DFT results

r2SCAN+rVV10 predicts that Nb$_3$Au(100)/ferroelectric orthorhombic HfO$_2$(100) has a minimum atom–atom distance between film and substrate of 2.20 angstrom and an interface dipole barrier of -0.32 eV.
r2SCAN+rVV10 predicts that Pm-3m TmIn3(110) on Pnma YScO3(100) has a minimum atom–atom distance between film and substrate of 2.14 angstrom and an interface dipole barrier of 0.96 eV.
r2SCAN+rVV10 predicts that WSi$_2$(001)/In$_2$O$_3$(100) has a minimum atom–atom distance between film and substrate of 1.60 angstrom.
r2SCAN+rVV10 gives CuTe(001)/HfO$_2$(001) (Pbca) a minimum atom–atom distance between film and substrate of 3.17 angstrom and an interface dipole barrier of -0.41 eV.
r2SCAN+rVV10 predicts that Nb$_5$B$_6$(010)/YAg(100) has a minimum atom–atom distance between film and substrate of 2.98 angstrom and a Φ(Nb$_5$B$_6$) − Φ(YAg) of 0.69 eV.
r2SCAN+rVV10 predicts that CoSi$_2$(111)/In$_2$Ge$_2$O$_7$(010) has a minimum atom–atom distance between film and substrate of 1.71 angstrom and an interface dipole barrier of 0.91 eV.
r2SCAN+rVV10 gives SrBi$_2$O$_4$(100)/cubic C(110) a minimum atom–atom distance between film and substrate of 1.42 angstrom.
r2SCAN+rVV10 predicts that YNiSb(100)/CuAlTe$_2$(001) has a minimum atom–atom distance between film and substrate of 2.33 angstrom and an interface dipole barrier of -2.30 eV.